We ran PET-MAD-S 1.6+D3(BJ) (machine-learned potential) on Mg2Cd3S2Te3 (space group Imm2, orthorhombic) and found that its shear modulus (Hill average) is 14.56 GPa, its Young's modulus (Hill average) is 39.47 GPa, its Poisson's ratio (Hill average) is 0.356, its longitudinal speed of sound in a polycrystal is 3.725 km/s, its transverse speed of sound in a polycrystal is 1.763 km/s and its elastic Debye temperature is 191.1 K.

When RbScZnBr6 (rubidium scandium zinc bromide) (space group P312, trigonal) is calculated with MACE-MPA-0 (machine-learned potential), the shear modulus (Hill average) is 5.38 GPa, the Young's modulus (Hill average) is 14.18 GPa, the elastic constant C11 is 29.59 GPa, the elastic constant C12 is 13.36 GPa, the elastic constant C13 is 7.73 GPa and the elastic constant C33 is 12.72 GPa.

We ran SevenNet-0 (machine-learned potential) on NaLi2O9 (sodium lithium oxide) (space group Imm2, orthorhombic) (remark: doubtful: it relaxed to a cell whose proportions differ from the given one's by over 8%) and found that its shear modulus (Hill average) is 9.03 GPa, its Young's modulus (Hill average) is 24.59 GPa, its highest zone-centre vibration of the computed cell is 950.0 cm⁻¹, its Poisson's ratio (Hill average) is 0.362, its longitudinal speed of sound in a polycrystal is 4.419 km/s and its transverse speed of sound in a polycrystal is 2.058 km/s.

We ran MACE-MPA-0 (machine-learned potential) on intermetallic FeGa (space group P6/mmm, hexagonal) and found that its shear modulus (Hill average) is 66.88 GPa, its Young's modulus (Hill average) is 170.8 GPa, its elastic constant C11 is 234.6 GPa, its elastic constant C12 is 119.7 GPa, its elastic constant C13 is 46.70 GPa and its elastic constant C33 is 258.1 GPa.

We ran PET-OMat-S (machine-learned potential) on SrMgPtGe2 (strontium magnesium platinum germanide) (space group I-4m2, tetragonal) and found that its shear modulus (Hill average) is 39.73 GPa, its Young's modulus (Hill average) is 100.0 GPa, its elastic constant C11 is 111.5 GPa, its elastic constant C12 is 36.97 GPa, its elastic constant C13 is 49.64 GPa and its elastic constant C33 is 131.3 GPa.

When Nb3Mo5 (space group Im-3m) is calculated with PET-OMAD-S (machine-learned potential), the shear modulus (Hill average) is 70.20 GPa, the Young's modulus (Hill average) is 190.1 GPa, the elastic constant C11 is 360.4 GPa, the elastic constant C12 is 145.4 GPa, the elastic constant C44 is 52.44 GPa and the Poisson's ratio (Hill average) is 0.354.

When CdHg2Mn2O5 (cadmium mercury manganese oxide) (space group R3m, rhombohedral) is calculated with CHGNet 0.3.0 (machine-learned potential), the shear modulus (Hill average) is 13.19 GPa, the Young's modulus (Hill average) is 37.63 GPa, the elastic constant C11 is 104.1 GPa, the elastic constant C12 is 73.88 GPa, the elastic constant C13 is 73.14 GPa and the elastic constant C33 is 121.9 GPa.

We ran PET-OMAD-S (machine-learned potential) on CsTlCu2Cl4 (cesium thallium copper chloride) (space group I222, orthorhombic) and found that its shear modulus (Hill average) is 2.66 GPa, its Young's modulus (Hill average) is 7.34 GPa, its Poisson's ratio (Hill average) is 0.380, its longitudinal speed of sound in a polycrystal is 1.795 km/s, its transverse speed of sound in a polycrystal is 0.789 km/s and its elastic Debye temperature is 85.90 K.

When In3TeSeS (space group P3m1, trigonal) is calculated with GGA-PBEsol, the shear modulus (Hill average) is 14.19 GPa, the Young's modulus (Hill average) is 39.09 GPa, the elastic constant C11 is 73.79 GPa, the elastic constant C12 is 48.24 GPa, the elastic constant C13 is 43.38 GPa and the elastic constant C33 is 63.55 GPa.

We ran GFN1-xTB (tight binding) on ZrTi3Se8 (zirconium titanium selenide) (space group Cm, monoclinic) and found that its shear modulus (Hill average) is 20.66 GPa, its Young's modulus (Hill average) is 55.66 GPa, its highest zone-centre vibration of the computed cell is 248.9 cm⁻¹, its Poisson's ratio (Hill average) is 0.347, its longitudinal speed of sound in a polycrystal is 3.812 km/s and its transverse speed of sound in a polycrystal is 1.846 km/s.

We ran MACE-MPA-0 (machine-learned potential) on intermetallic La2Au3Zn (space group Pmm2, orthorhombic) and found that its shear modulus (Hill average) is 18.06 GPa, its Young's modulus (Hill average) is 49.81 GPa, its Poisson's ratio (Hill average) is 0.379, its longitudinal speed of sound in a polycrystal is 2.943 km/s, its transverse speed of sound in a polycrystal is 1.300 km/s and its elastic Debye temperature is 151.0 K.

When FrBiF6 (francium bismuth fluoride) (space group R-3, rhombohedral) is calculated with SOGGA, the shear modulus (Hill average) is 5.75 GPa, the Young's modulus (Hill average) is 14.72 GPa, the elastic constant C11 is 22.78 GPa, the elastic constant C12 is 5.88 GPa and the elastic constant C13 is 4.11 GPa.

We ran PET-OMAD-S (machine-learned potential) on InGa3N3As (space group P3m1) and found that its shear modulus (Hill average) is 48.58 GPa, its Young's modulus (Hill average) is 128.2 GPa, its elastic constant C11 is 174.2 GPa, its elastic constant C12 is 93.57 GPa, its elastic constant C13 is 75.25 GPa and its elastic constant C33 is 231.9 GPa.

We ran PET-MAD-S 1.6 (machine-learned potential) on intermetallic Zr2ZnGa5 (space group Cmmm, orthorhombic) and found that its shear modulus (Hill average) is 71.51 GPa, its Young's modulus (Hill average) is 173.4 GPa, its Poisson's ratio (Hill average) is 0.212, its longitudinal speed of sound in a polycrystal is 5.197 km/s, its transverse speed of sound in a polycrystal is 3.141 km/s and its elastic Debye temperature is 401.4 K.

When intermetallic ScPd4ZnGa2 (space group P4/mmm, tetragonal) is calculated with MACE-MPA-0 (machine-learned potential) (remark: doubtful: it relaxed to a cell whose proportions differ from the given one's by over 8%), the shear modulus (Hill average) is 26.89 GPa, the Young's modulus (Hill average) is 75.46 GPa, the elastic constant C11 is 175.4 GPa, the elastic constant C12 is 84.19 GPa, the elastic constant C13 is 128.2 GPa and the elastic constant C33 is 142.5 GPa.

When intermetallic BaZnAuGa2 (space group Imm2, orthorhombic) is calculated with PET-OMat-S (machine-learned potential), the shear modulus (Hill average) is 20.13 GPa, the Young's modulus (Hill average) is 53.38 GPa, the Poisson's ratio (Hill average) is 0.326, the longitudinal speed of sound in a polycrystal is 3.182 km/s, the transverse speed of sound in a polycrystal is 1.618 km/s and the elastic Debye temperature is 189.1 K.

When intermetallic BaPt3 (space group R-3m, rhombohedral) is calculated with PET-OMat-S (machine-learned potential), the shear modulus (Hill average) is 24.45 GPa, the Young's modulus (Hill average) is 65.93 GPa, the elastic constant C11 is 216.2 GPa, the elastic constant C12 is 88.56 GPa, the elastic constant C13 is -1.60 GPa and the elastic constant C33 is 115.1 GPa.

When intermetallic MoTiAl2 (space group P4/mmm, tetragonal) is calculated with SevenNet-l3i5 (machine-learned potential) (remark: doubtful: the cell is unstable against strain in DFT), the shear modulus (Hill average) is 33.34 GPa, the Young's modulus (Hill average) is 92.66 GPa, the elastic constant C11 is 163.5 GPa, the elastic constant C12 is 149.3 GPa, the elastic constant C13 is 115.9 GPa and the elastic constant C33 is 174.9 GPa.

We ran GGA-PBEsol on RaInO6I (space group P312, trigonal) and found that its shear modulus (Hill average) is 32.60 GPa, its Young's modulus (Hill average) is 86.28 GPa, its elastic constant C11 is 160.0 GPa, its elastic constant C12 is 88.13 GPa and its elastic constant C13 is 47.09 GPa.

When In4As3P (space group Pm-3m, cubic) is calculated with PET-OMAD-S (machine-learned potential), the shear modulus (Hill average) is 27.92 GPa, the Young's modulus (Hill average) is 73.53 GPa, the highest zone-centre vibration of the computed cell is 190.8 cm⁻¹, the energy of mixing from InP and InAs in the Fm-3m structure is 10.11 meV/atom, the Poisson's ratio (Hill average) is 0.317 and the longitudinal speed of sound in a polycrystal is 3.936 km/s.

When Sn3S4Se2 (space group C2/m) is calculated with PET-MAD-S 1.6+D3(BJ) (machine-learned potential), the shear modulus (Hill average) is 19.98 GPa, the Young's modulus (Hill average) is 50.83 GPa and the Poisson's ratio (Hill average) is 0.272.

When Ti2Pt2SiGe (space group P-4m2, tetragonal) is calculated with PET-OMAD-S (machine-learned potential), the shear modulus (Hill average) is 63.81 GPa, the Young's modulus (Hill average) is 169.4 GPa, the highest zone-centre vibration of the computed cell is 361.0 cm⁻¹, the energy of mixing from TiPtGe and TiPtSi in the F-43m structure is -0.795 meV/atom, the Poisson's ratio (Hill average) is 0.328 and the longitudinal speed of sound in a polycrystal is 5.095 km/s.

When Ag2In2Zr2Te5Se (space group Pm) is calculated with PET-MAD-S 1.6 (machine-learned potential), the shear modulus (Hill average) is 12.94 GPa, the Young's modulus (Hill average) is 33.54 GPa, the highest zone-centre vibration of the computed cell is 209.3 cm⁻¹, the energy of mixing from AgInZrTe3 and AgInZrSe3 in the P21/m structure is 2.865 meV/atom, the Poisson's ratio (Hill average) is 0.296 and the longitudinal speed of sound in a polycrystal is 2.640 km/s.

We ran GGA-PBEsol on intermetallic Ca3Cd2 (space group P-3m1, trigonal) and found that its shear modulus (Hill average) is 14.47 GPa, its Young's modulus (Hill average) is 37.04 GPa, its elastic constant C11 is 45.34 GPa, its elastic constant C12 is 21.28 GPa, its elastic constant C13 is 16.19 GPa and its elastic constant C33 is 55.01 GPa.